the intermediate state in Y-O bond cleavage by HF(aq) in Y2O3 modeled as the cluster Y(OH)2(H2O)-OY(OH)2(H2O) (3 further explicit waters, etchant at 1 mol/L, a path on which the metal first binds the new group; at this point: with the bond whole and a new group other than water on the metal) was studied in ωB97M-V/SMD//B3LYP-D4, where its Y-O Wiberg bond order (bond to the leaving group) equals 0.39.